At the LDA level, C2N2Te3 (space group Pnma, No. 62) shows a compression modulus of 15 GPa.
At the PBEsol level, ordered PtS0.5Se0.5 (space group P-4m2, No. 115) shows a heat of formation of -0.3 eV/atom.
At the PBEsol+U+SOC level, anti-ThCr2Si2-type BiGd2O2 shows a net magnetic moment μ of 2.8 μ_B/atom.
At the B3LYP level, Cd3PbSeTe3 (space group Pmm2, No. 25) (+1% equibiaxial strain in (001), other strain components zero) shows a calculated direct gap Eg,dir of 2.538 eV.
At the SCAN+rVV10 level, Sc2AlGaN4 (space group Pm) (at 5 GPa) shows a calculated direct gap Eg,dir of 2.033 eV.
At the PBEsol level, Li2GaMnSe4 (space group P2/m) (spins alternating (001) planes) shows a unit-cell edge length a of 6.378 Å, a b lattice parameter of 3.670 Å, a unit-cell edge length c of 6.657 Å, a mass density of 5.101 g/cc and an average nearest-neighbor distance of 2.585 Å.
At the r²SCAN level, Zn6CTeCl6 (space group P4/mmm) shows a R(589 nm) of 19.06 %, a real part of the complex refractive index at 589 nm of 2.417, an optical extinction coefficient at a wavelength of 589 nm of 0.519, a real part of the complex refractive index at 193 nm of 1.868 and an optical extinction coefficient at a wavelength of 193 nm of 1.333.
According to r²SCAN, ZrAg2MgSe4 (space group I-4, No. 82) has a compression modulus of 49 GPa.